When MnP2Se2 in P-3m1 is calculated with vdW-DF-cx, the mean density of states in a window of roughly ±0.2 eV centred on EF is 0.577 states/eV per atom and the largest single-site spin moment (m_max) is 2.362 μ_B.

When BaVO2H in P4/mmm is calculated with MACE-MPA-0 (machine-learned potential), the cell volume per atom is 13 Å³/atom.

When cubic Hf3N4 (+1.2% [111] uniaxial strain) is calculated with GLLB-SC, the reciprocal of the direction-averaged inverse hole effective mass is 0.553 mₑ.

When CoNi2 in C2/m is calculated with DFT (LDA), the net magnetic moment μ is 0.9 Bohr magnetons per atom.